Simulation summary

With BLYP+U, we obtain for HfTiN$_{2}$O (space group I4mm) (+0.8% biaxial strain parallel to (110)) a ΔE vs. the undeformed cell of 2.224 meV atom⁻¹ and a mean biaxial stress (tension positive) of 2.673 GPa.
With GGA-PBEsol, we obtain for Cd4S3Te (space group Cm) (-1.5% uniaxial strain along [100]) a ΔE vs. the undeformed cell of 0.828 meV atom⁻¹ and a uniaxial stress (tension positive) of -0.649 GPa.
With rMS-RPBEl, we obtain for Cs$_{2}$La$_{2}$SSe$_{3}$ (space group P3m1) (+1.5% biaxial strain parallel to (0001)) a ΔE vs. the undeformed cell of 3.151 meV atom⁻¹ and a mean biaxial stress (tension positive) of 0.963 GPa.
With r²SCAN+SOC, we obtain for alpha-WSnO$_{4}$ (+2.25% biaxial strain in (100), no Poisson relaxation) a ΔE vs. the undeformed cell of 8.802 meV atom⁻¹ and a mean biaxial stress (tension positive) of 4.287 GPa.
With PET-MAD-S 1.6 (machine-learned potential), we obtain for BaPbF$_{6}$ (space group R-3) (sheared by +6.75% between the [1-100] and [0001] axes) a ΔE vs. the undeformed cell of 3.161 meV atom⁻¹ and a shear component of the stress tensor of 1.020 GPa.
Calculations on ClN<sub>3</sub>Pb (space group P2<sub>1</sub>/m, #11) (+2.4% [001] uniaxial strain) with r²SCAN yield a ΔE vs. the undeformed cell of 1.018 meV atom⁻¹ and a uniaxial stress (tension positive) of 0.766 GPa.
With SevenNet-l3i5 (machine-learned potential), we obtain for LaTiPt$_{2}$Zn (space group I-4m2) (+0.75% biaxial strain parallel to (100)) a ΔE vs. the undeformed cell of 0.491 meV atom⁻¹ and a mean biaxial stress (tension positive) of 0.522 GPa.
With GFN1-xTB (tight binding), we obtain for In5As4Sb (space group R3m) (+1.5% uniaxial strain along [11-20]) a ΔE vs. the undeformed cell of 0.394 meV atom⁻¹ and a uniaxial stress (tension positive) of 0.415 GPa.